First-principles data

According to PET-MAD-S 1.6+D3(BJ) (machine-learned potential), rhombohedral ordered Sc0.2In0.6Ga0.2N (R3m) (biaxial ε∥ = -0.75%, (0001) plane) (remark: without LO-TO splitting) has a highest phonon wavenumber at q = 0 (without LO–TO splitting) of 691 cm^-1. At the PBEsol level, tetragonal NiZr2La (P4/mmm) shows an electronic density of states near the Fermi level (within about 0.2 eV) of 1.175 states/eV per atom, a mean magnitude of the group velocity on the Fermi surface of 2.668 10⁵ m/s, a VRH shear modulus G of 29.65 GPa, a Hill-averaged Young's modulus of 79.04 GPa, a second-order elastic constant C11 of 130.9 GPa and a second-order elastic constant C12 of 64.92 GPa. At the TASK level, Ag2SnPbBr6 (Cm) (+2% biaxial strain in the (001) plane) shows a calculated direct band gap of 3.742 eV. At the MACE-MPA-0 (machine-learned potential) level, LaZnPN (R3m) (remark: doubtful: it relaxed to a cell whose proportions differ from the given one's by over 8%) shows a VRH shear modulus G of 16.57 GPa, a Hill-averaged Young's modulus of 44.85 GPa, a second-order elastic constant C11 of 77.84 GPa, a second-order elastic constant C12 of 52.76 GPa, a second-order elastic constant C13 of 35.07 GPa and a second-order elastic constant C33 of 64.70 GPa. At the LDA+U level, rhombohedral Ti2SiO (R3m) shows a calculated bandgap energy of 0.00 eV. According to PBEsol, tetragonal In2LiAsTe2 (I-4m2) has a lowest zone-centre optic mode frequency (negative when imaginary) of 37.19 cm^-1. At the rVV10 level, 1T-NbSe2 (under 4 GPa) shows a lowest zone-centre optic mode frequency (negative when imaginary) of 148.0 cm^-1. At the PBEsol level, tetragonal SnHfS4 (I-4) shows a second-order elastic constant C13 of 13.69 GPa, a second-order elastic constant C33 of 28.70 GPa, a second-order elastic constant C44 of 10.69 GPa, a Voigt-Reuss-Hill Poisson ratio ν_VRH of 0.246, a polycrystalline longitudinal elastic wave velocity vl of 2.163 km s⁻¹ and a polycrystalline transverse sound velocity of 1.256 km s⁻¹. According to revTPSS, tetragonal Ru3Ti2Nb (P4/mmm) (fixed ZrTi2Ru3 cell) has a calculated bandgap energy of 0.00 eV. According to LDA, rock-salt InP (Fm-3m) (biaxial ε∥ = -0.5%, (110) plane) has an electronic density of states near the Fermi level (within about 0.2 eV) of 0.511 states/eV per atom, a mean magnitude of the group velocity on the Fermi surface of 7.880 10⁵ m/s, a ΔE vs. the undeformed cell of 0.605 meV per atom and an average in-plane stress (tensile positive) of -0.871 GPa. At the vdW-DF3-opt1 level, orthorhombic ordered AuTe0.5Se0.5 (Cmc2_1) (remark: doubtful: it includes the strain energy of another functional's geometry) shows a formation enthalpy of 0.10 eV per atom. At the r2SCAN level, rhombohedral GaMg3Ca2 (R-3m) shows a lattice constant a of 6.018 Å, a unit-cell parameter c of 14.76 Å, a ρ_calc of 2.397 g/cm3, an average nearest-neighbor distance ⟨dNN⟩ of 3.174 Å and a mean bond length at the Ca site for 16-fold coordination of 3.570 Å. At the HSE06 level, rhombohedral SnMgPb3Te5 (R3m) shows a mean atomic volume of 32.4 Å³ per atom. At the rSCAN level, orthorhombic AgYTe2 (Pmm2) (remark: doubtful: it includes the strain energy of another functional's geometry) shows a formation enthalpy of -0.98 eV per atom. At the HSE06+D3(BJ) level, Bi3S3O2 (I4/mmm) (+3% uniaxial strain along [100]) shows a calculated direct band gap of 0.516 eV, a ΔE vs. the undeformed cell of 5.855 meV per atom and a uniaxial stress σ (positive in tension) of 3.164 GPa. At the HSE06 level, orthorhombic ordered ScTiSi0.5Ge0.5 (Imma) shows an electronic density of states near the Fermi level (within about 0.4 eV) of 0.563 states/eV per atom, a VRH shear modulus G of 65.29 GPa, a Hill-averaged Young's modulus of 163.5 GPa, a highest Gamma-point phonon wavenumber of the calculated cell of 333.4 cm^-1, an energy relative to the composition-weighted average of ScTiSi and ScTiGe in their P4/nmm forms of 0.424 meV per atom and a Voigt-Reuss-Hill Poisson ratio ν_VRH of 0.252.